First-principles data

* Ge2SSe (R-3m): rev-vdW-DF2 c44 61.62 GPa, Hill-averaged Poisson ratio 0.198, polycrystalline longitudinal elastic wave velocity vl 4.965 km s⁻¹, polycrystalline transverse sound velocity 3.046 km s⁻¹, elastic Debye temperature θD 358.3 K
* Sc5In2N7 (C2/m), C2/m order with 33% unlike pairs: PBE0 calculated lowest direct band-gap energy E_dir 2.700 eV
* CrTiNbN3 (P-3m1), +2.4% uniaxial strain along [0001]: PET-OMat-S (machine-learned potential) cell volume per atom 10 Å3/atom
* NiHgC₂O₆ (R3̄, no. 148): PBE+U heat of formation -1.5 eV atom⁻¹